the reaction Ti(CH3)Cp2* → Ti(CH3)(Cp)* + (Cp)* on N/Ti-terminated TiN(100)
functional: r2SCAN+rVV10//rev-vdW-DF2
remark: the same calculation in rev-vdW-DF2 missed its lab check
reaction barrier measured from the adsorbed reactant: 0.06 eV

Si(001)-2×1 with all other surface sites capped by H, band of the Si-H stretch of SiH bonded to three Si (one mode per cell) at the reacting site after the step Ge2H6(g) → Ge2H5* + H* (at the two atoms of one dimer (bare Si and bare Si)), 2.4 nm² cell
functional: r2SCAN+rVV10
remark: the product may have lower forms
harm. freq.: 2156 1/cm
Morse-corrected vibrational frequency: 2076 1/cm
harmonic vibrational frequency upon H-to-D isotopic substitution: 1551 1/cm